Calculated properties

aluminum silicide Al8Si [I4/mmm], Tl-for-Al substitution (Tl_Al) (next to 10 Al and 2 Si), 1 of 64 replaced
functional: DFT (LDA)
density of states N(E) averaged over approximately EF ± 0.4 eV: 0.401 states/eV per atom

titanium vanadium molybdenum oxide TiVMo2O10 [P4]
functional: DFT-r2SCAN
lattice parameter a: 6.719 Å
cell length c: 4.063 Å

Mg-Ga compound Mg3Ga [R-3m], (0001) face, 9.9 Å thick film
functional: DFT-PBEsol
surface energy: 0.65 J m-2

layered perovskite distrontium ruthenate [I4/mmm], Sc-for-Sr substitution (Sc_Sr), 1 of 10 replaced
functional: r2SCAN+rVV10
density of states N(E) averaged over approximately EF ± 0.4 eV: 0.470 states/eV per atom

Ti-V compound Ti3V, thin film exposing the (110) face, ~11 Å thick, outermost Ti replaced by Zr
functional: DFT-PBEsol
E_vac − EF: 3.11 eV

CuAl2AsSe2 (100) surface [I-4m2], 7.9 Å thick film
functional: PBEsol+D3(BJ)
conduction band minimum below the vacuum level: 4.21 eV

Yb2Pd3Ir [R-3m]
functional: SevenNet-l3i5 (machine-learned potential)
bulk elastic modulus: 128 GPa

Ti-Co-Al compound Ti4CoAl3 [Cm], (010) face, 7.5 Å thick film
functional: rev-vdW-DF2
E_vac − EF: 3.89 eV

yttrium indium tin bromide YInSnBr6 [P312]
functional: DFT-HSE06
calculated Eg^dir: 3.544 eV

Ba3Rh2BiO9 [P-3m1], neutral C interstitial, 30-atom cell
functional: PBEsol+SOC
net spin magnetization integrated over the cell: 1.976 μB
maximum spin magnetic moment on a single atom: 0.625 μB
highest atom-resolved orbital moment mL in absolute value: 0.104 μB

NbRuNiAl [I-4m2], Co substituting for Ru, 1 in 8
functional: DFT-PBEsol
ΔE_sub: 0.31 eV

germanium (Ge) [P4_2/mnm], (110) face, 9.2 Å thick hydrogen-passivated film
functional: DFT-r2SCAN
γ (relative to bulk and molecular H2): 0.313 J m-2

Zn5SSe3Te [R3m]
functional: DFT-PBEsol
E_form: -0.62 eV/atom

Ag-Cu compound Ag2Cu5 [I4/mmm], (100) face, 4.1 Å thick film
functional: DFT-r2SCAN
surface energy: 1.51 J m-2

tantalum molybdenum rhenium selenide TaMoReSe6 [Cm], two-dimensional crystal, 2-layer slab
functional: HSE06+D3
conduction band minimum below the vacuum level: 4.05 eV

La-Pd-Al compound LaPd4Al [Cmmm], neutral native La interstitial (La_i), 36-atom simulation cell, with respect to the elemental phases
functional: DFT-PBEsol
E_form: 1.86 eV